According to PBEsol, the (110) facet of Ni-Ag-Sn compound Ni2AgSn [No. 225] (d_slab = 8.6 Å) has a surface energy σ of 1.26 J/m².